{"formula": "TiCoAl", "sg": "Cmcm", "case": "neutral Ti-on-Al antisite, 36-atom cell, from the pure elements", "xc": "HSE06", "remark": "doubtful: it includes the strain energy of another functional's geometry", "formation energy E_f [eV]": 1.08}
{"formula": "Ti3AuC", "sg": "Pm-3m", "case": "neutral Ti vacancy, 40-atom cell, from the pure elements", "xc": "OFR2", "remark": "doubtful: it includes the strain energy of another functional's geometry", "formation energy E_f [eV]": 3.63}
{"formula": "Ga5Al2P7", "sg": "Cm", "case": "neutral P-on-Al antisite (site 1 of 2), 42-atom cell, from the pure elements", "xc": "PET-OMat-S (machine-learned potential)", "formation energy E_f [eV]": 2.89}
{"formula": "Sn₂Zr₆O", "sg": "P4/mnc", "case": "neutral vacancy on the Sn sublattice (VSn), pure-element reservoirs, 36-atom supercell", "xc": "r²SCAN+SOC", "formation energy E_f [eV]": 4.07}
{"formula": "MgZnIn4O8", "sg": "R3m", "case": "neutral O vacancy (next to 3 In and 1 Zn), 28-atom cell, from the pure elements", "xc": "PBEsol", "formation energy E_f [eV]": 4.02}
{"formula": "MgCd3SeTe3", "sg": "R3m", "case": "neutral Cd interstitial, 32-atom cell, from the pure elements", "xc": "PET-MAD-S 1.6 (machine-learned potential)", "formation energy E_f [eV]": 1.92}
{"formula": "ZnCoSb", "sg": "F4̄3m", "case": "neutral interstitial Sb (Sbᵢ), pure-element reservoirs, 24-atom supercell", "xc": "PBEsol", "formation energy E_f [eV]": 1.59}
{"formula": "GaIn₄As₂Sb₃", "sg": "I4̄m2", "case": "neutral In on the Sb site (InSb) (site 1 of 2), pure-element reservoirs, 30-atom supercell", "xc": "HSE06", "remark": "doubtful: it includes the strain energy of another functional's geometry", "formation energy E_f [eV]": 1.77}
{"formula": "HfY₂MgO₆", "sg": "R3", "case": "neutral Y on the Hf site (YHf), pure-element reservoirs, 40-atom supercell", "xc": "MACE-MPA-0 (machine-learned potential)", "formation energy E_f [eV]": 2.42}
{"formula": "CrAl", "sg": "Pnma", "case": "neutral Cr vacancy (next to 8 Al and 6 Cr), 32-atom cell, Al-rich", "xc": "mBEEF", "remark": "doubtful: it includes the strain energy of another functional's geometry", "formation energy E_f [eV]": 0.14}
{"formula": "AuPd₅Sr₈", "sg": "I4̄", "case": "neutral Au on the Pd site (AuPd) (site 2 of 2), pure-element reservoirs, 28-atom supercell", "xc": "HSE06", "remark": "doubtful: it includes the strain energy of another functional's geometry", "formation energy E_f [eV]": 0.06}
{"formula": "Co₂IrMo", "sg": "P4/mmm", "case": "neutral Co on the Mo site (CoMo), pure-element reservoirs, 32-atom supercell", "xc": "MACE-MPA-0 (machine-learned potential)", "formation energy E_f [eV]": 0.69}
{"formula": "GaCoFe₂", "sg": "P4/mmm", "case": "neutral vacancy on the Fe sublattice (VFe), pure-element reservoirs, 32-atom supercell", "xc": "PET-OMat-S (machine-learned potential)", "formation energy E_f [eV]": 1.44}
{"formula": "ScYN₂", "sg": "P3̄m1", "case": "neutral vacancy on the N sublattice (VN) (next to 3 Sc and 3 Y), pure-element reservoirs, 48-atom supercell", "xc": "PBEsol", "formation energy E_f [eV]": 3.23}
{"formula": "Zn₈AuMg₃", "sg": "Cm", "case": "neutral Au on the Zn site (AuZn) (site 3 of 4), pure-element reservoirs, 36-atom supercell", "xc": "HSE06", "remark": "doubtful: it includes the strain energy of another functional's geometry", "formation energy E_f [eV]": -0.83}
{"formula": "Al₆RhBa", "sg": "P4/mmm", "case": "neutral interstitial Rh (Rhᵢ), pure-element reservoirs, 32-atom supercell", "xc": "r2SCAN", "formation energy E_f [eV]": -1.77}
{"formula": "Pd₄La₂As₃P", "sg": "P4̄m2", "case": "neutral As on the Pd site (AsPd) (site 2 of 3), pure-element reservoirs, 40-atom supercell", "xc": "optB88-vdW", "remark": "doubtful: it includes the strain energy of another functional's geometry", "formation energy E_f [eV]": 1.93}
{"formula": "La₆GeBi₂Te₃", "sg": "C2/m", "case": "neutral Ge on the Te site (GeTe) (site 2 of 2), pure-element reservoirs, 36-atom supercell", "xc": "r2SCAN", "formation energy E_f [eV]": 1.68}
{"formula": "Rh₃MnCa₂", "sg": "R3̄m", "case": "neutral vacancy on the Mn sublattice (VMn), pure-element reservoirs, 36-atom supercell", "xc": "r2SCAN", "remark": "doubtful: it includes the strain energy of another functional's geometry", "formation energy E_f [eV]": 1.67}
{"formula": "Hg₂Cd₂STe₃", "sg": "Pmm2", "case": "neutral vacancy on the Te sublattice (VTe) (site 2 of 3), pure-element reservoirs, 32-atom supercell", "xc": "MACE-MPA-0 (machine-learned potential)", "formation energy E_f [eV]": 1.74}
{"formula": "CuCaAs", "sg": "P31m", "case": "neutral Cu on the As site (CuAs) (next to 3 Ca and 6 Cu), pure-element reservoirs, 27-atom supercell", "xc": "PBEsol", "formation energy E_f [eV]": 2.06}
{"formula": "ZnCu₂GeS₂Te₂", "sg": "Fmm2", "case": "neutral Zn on the Ge site (ZnGe), pure-element reservoirs, 32-atom supercell", "xc": "WC", "remark": "doubtful: it includes the strain energy of another functional's geometry", "formation energy E_f [eV]": -0.56}
{"formula": "ZrHf₄S₆Se₄", "sg": "P3m1", "case": "neutral Zr on the Hf site (ZrHf) (site 2 of 4), pure-element reservoirs, 45-atom supercell", "xc": "r²SCAN+D3(BJ)-ATM", "formation energy E_f [eV]": 0.00}
{"formula": "Al₄In₃As₅Sb₂", "sg": "Cm", "case": "neutral Sb on the As site (SbAs) (site 4 of 5), pure-element reservoirs, 42-atom supercell", "xc": "r²SCAN+SOC", "remark": "doubtful: it includes the strain energy of another functional's geometry", "formation energy E_f [eV]": 0.58}